Compound & Symmetry & Case & Method & Remark & Result & experiment \\
\hline
ZnHgSeTe & P3m1 & - & GGA-PBEsol & - & lowest ω_opt(Γ) (< 0 if imaginary) 30.84 cm-1 & - \\
BiSb3STe5 & R3m & - & DFT-LDA & - & E_form -0.18 eV atom⁻¹ & - \\
Cd2Si2P3I3 & Cm & external pressure of 1 GPa & rev-vdW-DF2 & - & mean atomic volume 24.1 Å3/atom & - \\
ZrFe6Si6 & Cmmm & +2.25% uniaxial strain along [1-100], other dimensions held & GGA-PBE & doubtful & DOS near EF (about ±0.4 eV) 0.834 states/eV per atom; largest single-site spin moment (m_max) 1.438 μB; total energy per atom referenced to zero strain 6.124 meV atom⁻¹; uniaxial stress (+ tensile, − compressive) 6.864 GPa & - \\
lithium orthoarsenate & Pmn2_1 & +2.4% uniaxial deformation along [001], cell otherwise fixed & GGA-PBEsol & - & directionally averaged hole effective mass (harmonic mean) 2.929 m_e; total energy per atom referenced to zero strain 2.096 meV atom⁻¹; uniaxial stress (+ tensile, − compressive) 2.771 GPa & - \\
RuNiSi4 & R-3m & at 6 GPa & GGA-PBEsol & - & mean atomic volume 13.4 Å3/atom & - \\
InGa3P4 & R3m & +0.8% biaxial strain in the (11-20) plane & GGA-PBEsol & - & lattice constant a 3.938 Å; unit-cell parameter c 38.86 Å; density 4.303 g/cm^3; average nearest-neighbor distance 2.382 Å; shortest P nearest-neighbour distance 2.355 Å; longest P–X distance (X = first-shell neighbor) 2.551 Å & - \\
PbSi4C2Ge3 & R3m & biaxially strained by -1.2% in the (0001) plane & DFT-LDA & - & calculated band gap 0.00 eV & - \\
lead(II) carbonate & Pnma & - & PBE0@PBE & - & calculated minimum direct band gap 5.187 eV & band gap 4.4 eV \\
Sb4S3Te3 & - & sheet, +1% biaxial strain in its plane & GGA-PBE & - & average nearest-neighbor distance 2.728 Å; geometric thickness (center to center of the outermost atoms) 7.369 Å; shortest Sb nearest-neighbour distance 2.514 Å; longest Sb–X distance (X = first-shell neighbor) 3.239 Å & - \\
TiWCr2C2 & P4mm & [110] axis strained uniaxially by -1.5% & vdW-DF-cx & - & DOS near EF (about ±0.2 eV) 0.599 states/eV per atom & - \\
orthorhombic lanthanum orthotantalate & - & [100]–[010] shear strain: +1.2% & GGA-PBE & doubtful & directionally averaged hole effective mass (harmonic mean) 2.801 m_e & - \\
Au2ZnSnTe4 & I-42m & - & r²SCAN & - & mean atomic volume 31.6 Å3/atom & - \\
cubic HfO2 & Fm-3m & - & DFT-LDA & doubtful: it includes the strain energy of another functional's geometry & E_form -3.85 eV atom⁻¹ & HfO2 (phase not stated): formation enthalpy -1113 kJ/mol (298 K) \\
PAs & R3m & - & r²SCAN+rVV10 & doubtful: it includes the strain energy of another functional's geometry & E_form 0.08 eV atom⁻¹ & - \\
InAl3AsP3 & Cm & - & r²SCAN & - & mean atomic volume 22.3 Å3/atom & - \\
PdNiIn2 & P2_1/m & - & GGA-PBE & - & mean radius of the first coordination shell around the indium site 2.793 Å & - \\
cubic sodium monosulfide & - & - & GGA-PBE & - & static εr 7.0 & static permittivity 5 \\
RuAg & P-6m2 & - & revPBE & - & E_form 0.57 eV atom⁻¹ & - \\
MnVNP & Cc & (001)-plane biaxial strain: +1.6%, cell clamped out of plane & GGA-PBEsol & - & direction-averaged in-plane stress σip (positive for tension) 6.080 GPa & - \\
barium ferroniobate & P4/mmm & biaxially strained by -1% in the (110) plane & AM05 & not the ground state & mean atomic volume 13.0 Å3/atom & - \\
Ba2ZrPbO6 & I4/m & - & HSE06@PBE & - & calculated minimum direct band gap 3.915 eV & - \\
PbCdS2 & P3m1 & - & r²SCAN & - & lattice constant a 4.197 Å; unit-cell parameter c 7.853 Å; density 5.319 g/cm^3; average nearest-neighbor distance 2.617 Å; shortest S nearest-neighbour distance 2.541 Å; longest S–X distance (X = first-shell neighbor) 2.769 Å & - \\
GaAlPSb & Pmm2 & - & GW (G₀W₀@PBEsol) & doubtful: the step to a band edge, which was taken from another method's bands, may not hold here & calculated band gap 0.86 eV & - \\
gallium mononitride & - & biaxially strained by +0.8% in the (11-20) plane & GGA-PBEsol & - & lattice constant a 3.198 Å; unit-cell parameter c 5.227 Å; density 6.046 g/cm^3; average nearest-neighbor distance 1.950 Å; shortest N nearest-neighbour distance 1.950 Å; longest N–X distance (X = first-shell neighbor) 1.963 Å & unstrained GaN (P63mc): density 6.1 g/cm³ (298 K); unstrained GaN (hexagonal, P63mc): a = 3.189, c = 5.182 Å (300 K) \\
T2-V5B2Si & - & [001] axis strained uniaxially by -1% & MACE-MPA-0 (machine-learned potential) & - & total energy per atom referenced to zero strain 1.186 meV atom⁻¹; uniaxial stress (+ tensile, − compressive) -3.366 GPa & - \\
Hf2TiSe4Te2 & P3m1 & biaxially strained by +1.6% in the (0001) plane & rev-vdW-DF2 & - & mean atomic volume 26.8 Å3/atom & - \\
antiperovskite ZnCNi3 & - & - & GGA-PBEsol & doubtful: it includes the strain energy of another functional's geometry & E_form -0.08 eV atom⁻¹ & - \\
PtSSe & P3m1 & P3m1-ordered, unlike-pair fraction 40% & PBE+D3(BJ) & - & density 9.169 g/cm^3; average nearest-neighbor distance 2.454 Å; lattice constant a 3.673 Å; unit-cell parameter c 23.72 Å & - \\
PbZrO2Se & P4/mmm & external pressure of 2.5 GPa & GGA-PBEsol & - & effective mass of electrons 0.13 m_e & - \\
disodium tin trioxide & Cmcm & - & MACE-MPA-0 (machine-learned potential) & without LO-TO splitting & top zone-centre optical mode 642 cm-1 & - \\
hexagonal mercury monoxide & - & biaxially strained by +0.75% in the (0001) plane & HSE06@PBE & - & calculated band gap 2.22 eV & unstrained HgO (Pnma): band gap 2.2 eV \\